Calculated properties

polar Pca2_1 ZrO2(001) slab between the (111) faces of two iridium electrodes shorted together, monodomain ferroelectric 8 cation layers thick, fcc Ir strained to be commensurate with it, sharp interfaces, zero of polarization at cubic fluorite / RPBE on r2SCAN+rVV10 geometries (remark: not checked against measurements; the electrode is strained by up to 6.2%) / out-of-plane electric field in the film (negative if it opposes the polarization) -1.5 MV/cm
a shorted capacitor of tetragonal (P4mm) PbTiO3 (001) between Pt(001) electrodes, 17 cation planes thick, ending in TiO2, fcc Pt strained to fit the film, abrupt single-domain model, with Hf in place of all the outermost cations at its top interface, polarized toward the top interface / r2SCAN+rVV10 (remark: not checked against measurements) / out-of-plane electric field in the film (negative if it opposes the polarization) 1.8 MV/cm
short-circuited ZrN(111)/ZrO2(001)/ZrN(111) capacitor with a polar Pca2_1 film and Zr-terminated electrodes, film thickness 8 cation planes, misfit strain taken up by rock-salt ZrN, sharp interfaces, no domain walls, P measured from cubic fluorite / RPBE on r2SCAN+rVV10 geometries (remark: not checked against measurements; the electrode is strained by up to 6.2%; a band edge is near the Fermi level in r2SCAN+rVV10, so carriers may spill into the film) / out-of-plane electric field in the film (negative if it opposes the polarization) -1.8 MV/cm
polar Pca2_1 Hf0.5Zr0.5O2(001) slab between the (110) faces of two molybdenum electrodes shorted together, 8 cation planes thick, ordered alloy, bcc Mo strained to fit the film, abrupt single-domain model, polarization counted from cubic fluorite, with Ti in place of all the outermost cations at its top interface, polarized away from the top interface / r2SCAN+rVV10 (remark: not checked against measurements) / out-of-plane electric field in the film (negative if it opposes the polarization) 1.3 MV/cm
(0001)-oriented wurtzite AlN between shorted (110)-oriented silver electrodes, single-domain film of 8 cation layers, abrupt interfaces, fcc-Ag coherently strained to the film / TASK on r2SCAN+rVV10 geometries (remark: not checked against measurements; the electrode is strained by up to 7.0%; an electrode reconstructed) / out-of-plane electric field in the film (negative if it opposes the polarization) -9.2 MV/cm
MFM capacitor at 0 V (ferroelectric: Pca21 Hf0.5Zr0.5O2 (001), both electrodes: Si-terminated CoSi2 (001)), ordered alloy slab spanning 10 cation planes, fluorite-phase CoSi2 constrained to the film's in-plane lattice, one domain, abrupt interfaces, polarization defined against cubic fluorite / RPBE on r2SCAN+rVV10 geometries (remark: not checked against measurements; the electrode is strained by up to 5.1%) / out-of-plane electric field in the film (negative if it opposes the polarization) -0.2 MV/cm
tetragonal PbTiO3(001) film (space group P4mm) between two short-circuited IrO2-terminated SrIrO3(001) electrodes, 17-cation-layer film, PbO termination, SrIrO3 (cubic perovskite) strained to the film lattice, abrupt monodomain model / r2SCAN+rVV10 (remark: not checked against measurements; a band edge is near the Fermi level in r2SCAN+rVV10, so carriers may spill into the film) / out-of-plane electric field in the film (negative if it opposes the polarization) -3.4 MV/cm
a shorted capacitor of wurtzite GaN (0001) between Ta-ended TaN(111) electrodes, 8 cation planes thick, rock-salt TaN strained to fit the film, single domain / PBEsol on r2SCAN+rVV10 geometries (remark: not checked against measurements; an interface reacted; a band edge is near the Fermi level in r2SCAN+rVV10, so carriers may spill into the film) / out-of-plane electric field in the film (negative if it opposes the polarization) -2.6 MV/cm
tetragonal PbTiO3(001) film (space group P4mm) between two short-circuited RuO2-terminated SrRuO3(001) electrodes, 9-cation-layer film, PbO termination, SrRuO3 (cubic perovskite) strained to the film lattice, abrupt monodomain model / r2SCAN+rVV10 (remark: not checked against measurements; the film is so thin that its interfaces distort its middle) / out-of-plane electric field in the film (negative if it opposes the polarization) -3.8 MV/cm
(0001)-oriented wurtzite AlN between shorted (110)-oriented palladium electrodes, single-domain film of 8 cation layers, abrupt interfaces, fcc-Pd coherently strained to the film / LDA on r2SCAN+rVV10 geometries (remark: not checked against measurements) / out-of-plane electric field in the film (negative if it opposes the polarization) -4.8 MV/cm
a shorted capacitor of polar (Pca21) Hf0.5Zr0.5O2 (001) between Mo-ended MoN(0001) electrodes, 8 cation planes thick, ordered alloy, NiAs-type MoN strained to fit the film, abrupt single-domain model, polarization counted from cubic fluorite / r2SCAN+rVV10 (remark: not checked against measurements; the electrode is strained by up to 8.1%) / out-of-plane electric field in the film (negative if it opposes the polarization) 4.2 MV/cm
a shorted capacitor of wurtzite Al0.67Sc0.33N (0001) between Pd(111) electrodes, 8 cation planes thick, ordered alloy with zigzag chains of the rarer cation, fcc Pd strained to fit the film, abrupt single-domain model / RPBE on r2SCAN+rVV10 geometries (remark: not checked against measurements) / out-of-plane electric field in the film (negative if it opposes the polarization) -1.4 MV/cm